{"compound": "O₈Si₃Zr", "space_group": "C222, #21", "method": "SevenNet-l3i5+D3(BJ) (machine-learned potential)", "formation energy [eV per atom]": -2.7}
{"compound": "ordered Ta₀.₅Nb₀.₅C", "space_group": "Imma, #74", "method": "GGA-PBEsol", "formation energy [eV per atom]": -0.7}
{"compound": "BN₂Sc", "space_group": "P6̄m2, #187", "method": "r²SCAN+rVV10", "remark": "doubtful: it includes the strain energy of another functional's geometry", "formation energy [eV per atom]": 0.2}
{"compound": "Ga₃InO₈Zn₂", "space_group": "R3̄m, #166", "method": "GGA-PBE", "remark": "doubtful: it includes the strain energy of another functional's geometry", "formation energy [eV per atom]": -1.7}
{"compound": "BiGaO₆Sc₂", "space_group": "Cm, #8", "method": "r²SCAN", "remark": "doubtful: it includes the strain energy of another functional's geometry", "formation energy [eV per atom]": -2.7}
{"compound": "TlGa3AlP5", "space_group": "R3m", "method": "r²SCAN", "formation energy [eV per atom]": -0.4}
{"compound": "Au2Ga2Se3Te", "space_group": "P3m1", "method": "PBE+D3(BJ)", "formation energy [eV per atom]": -0.1}
{"compound": "barium aluminum tantalate", "space_group": "P4/mmm, #123", "method": "GGA-PBEsol", "formation energy [eV per atom]": -3.1}
{"compound": "antiperovskite AlNTi₃", "method": "optB88-vdW", "remark": "doubtful: it includes the strain energy of another functional's geometry", "formation energy [eV per atom]": -1.0}
{"compound": "CoCu2Ni", "space_group": "Cm", "method": "optB88-vdW", "formation energy [eV per atom]": 0.1}
{"compound": "Ba₃O₉Pb₂Zr", "space_group": "P4/mmm, #123", "method": "r²SCAN", "formation energy [eV per atom]": -2.5}
{"compound": "ordered Hf₀.₃₇₅Ti₀.₆₂₅Si", "space_group": "Pmm2, #25", "method": "SevenNet-0 (machine-learned potential)", "remark": "doubtful: it relaxed to a cell whose proportions differ from the given one's by over 8%", "formation energy [eV per atom]": -0.6}
{"compound": "Bi₂O₆ScY", "space_group": "P3m1, #156", "method": "SevenNet-l3i5 (machine-learned potential)", "formation energy [eV per atom]": -2.2}
{"compound": "B₄CoDy", "space_group": "Pbam, #55", "method": "GGA-PBE", "formation energy [eV per atom]": -0.6}
{"compound": "Li₂S₄SnTl₂", "space_group": "Ibam, #72", "method": "MACE-MPA-0 (machine-learned potential)", "formation energy [eV per atom]": -0.7}
{"compound": "CuYS2", "space_group": "I-42d", "method": "PET-MAD-S 1.6 (machine-learned potential)", "formation energy [eV per atom]": -1.4}